Calculated properties

| compound | case | method | remark | A$_{iso}$(¹⁷⁷Hf) [MHz] | axial part (A∥ − A$_{iso}$)/2 of the ¹⁷⁷Hf hyperfine tensor [MHz] |
|---|---|---|---|---|---|
| ferroelectric orthorhombic HfO$_2$ | (N$_\text{O}$ + F$_\text{O}$) complex, charge -1, spin 1/2, on the O site with 3 Hf at a mean 2.10 Å and the O site with 4 Hf at a mean 2.18 Å, about C1 symmetry, nucleus: Hf with 6 O at 2.07 to 2.42 Å and 1 F at 2.15 Å, with the most spin | DD-PBE0 on HSE06 geometries | hardly checked against measurements for such a metal; this charge is never the stable one; the electron may be partly the host's own; the orbital term is left out, and may be large; the isotropic part lacks core polarization | -7.09 | 6.74 |